Simulation summary

| compound | space group | case | method | remark | surface energy σ [J/m^2] | lab value |
|---|---|---|---|---|---|---|
| orthorhombic PtSi | Pnma | (100) surface, 8.4 Å film | DFT-r2SCAN | - | 1.63 | - |
| IrCoGeSi | P21 | (001) surface, 4.8 Å film | DFT-PBE | - | 1.34 | - |
| PtAu | P-6m2 | (11-20) surface, 6.9 Å film | EAM (force field) | - | 0.81 | - |
| B1 lithium chloride (110) surface | - | thickness t = 16.1 Å | DFT (LDA) | - | 0.47 | - |
| alpha-quartz germanium dioxide (0001) surface | #154 | thickness t = 7.7 Å | DFT (LDA) | doubtful: it includes the strain energy of another functional's geometry | 0.79 | - |
| MgZn2O3 | Imm2 | (010) surface, 19.4 Å film | SevenNet-0 (machine-learned potential) | - | 0.92 | - |
| Pb<sub>2</sub>SSe (100) surface | #129 | thickness t = 4.2 Å | DFT (LDA) | doubtful: it includes the strain energy of another functional's geometry | 0.32 | - |
| beta-silicon nitride (0001) surface | #176 | thickness t = 7.3 Å | PW91 | doubtful: it includes the strain energy of another functional's geometry | 2.69 | Si3N4 (phase not stated): mean surface energy = 1.8 J/m² (clean powder) |
| MoRu3 | P63/mmc | (0001) surface, 6.5 Å film | PET-MAD-S 1.6 (machine-learned potential) | - | 2.68 | - |
| CuPt-ordered Ga<sub>2</sub>PAs (11-20) surface | - | thickness t = 7.8 Å | DFT-r2SCAN | doubtful: it includes the strain energy of another functional's geometry | 0.78 | - |
| CdAs | Pbca | (010) surface, 3.9 Å film | PET-OMat-S (machine-learned potential) | - | 0.32 | - |
| Mg<sub>4</sub>ZnO<sub>5</sub> (100) surface | #12 | thickness t = 12.9 Å | revPBE+U | doubtful: it includes the strain energy of another functional's geometry | 2.92 | - |
| HgGaAlO<sub>4</sub> (11-20) surface | #160 | thickness t = 7.8 Å | DFT (LDA) | doubtful: it includes the strain energy of another functional's geometry | 1.03 | - |
| Mn<sub>3</sub>Pt (0001) surface | #194 | thickness t = 7.9 Å | PET-OMat-S (machine-learned potential) | - | 2.18 | - |
| AgS (010) surface | #15 | thickness t = 6.4 Å | PET-MAD-S 1.6 (machine-learned potential) | - | 0.87 | - |
| TaIrSi (010) surface | #62 | thickness t = 7.6 Å | PET-MAD-S 1.6 (machine-learned potential) | - | 2.93 | - |
| orthorhombic zinc silicon nitride (100) surface | #33 | thickness t = 7.9 Å | DFT-PBE | - | 1.80 | - |
| VMnP (100) surface | #129 | thickness t = 8.7 Å | WC | doubtful: it includes the strain energy of another functional's geometry | 2.44 | - |
| Sn<sub>2</sub>Si<sub>3</sub>CGe<sub>4</sub> (010) surface | #8 | thickness t = 3.9 Å | PW91 | doubtful: it includes the strain energy of another functional's geometry | 0.59 | - |
| In<sub>3</sub>Al<sub>2</sub>As<sub>4</sub>Sb (010) surface | #8 | thickness t = 4.3 Å | DFT-PBEsol | - | 0.51 | - |
| Pt2NiTe3 | C2/m | (001) surface, 7.6 Å film | MACE-MPA-0 (machine-learned potential) | - | 0.53 | - |
| Ti<sub>4</sub>CN (100) surface | #119 | thickness t = 8.3 Å | DFT-PBEsol | - | 2.03 | - |
| MgHgZnTe<sub>3</sub> (100) surface | #44 | thickness t = 8.9 Å | MACE-MPA-0 (machine-learned potential) | - | 0.17 | - |
| manganese phosphide (001) surface | #62 | thickness t = 8.7 Å | DFT-PBEsol | - | 2.45 | - |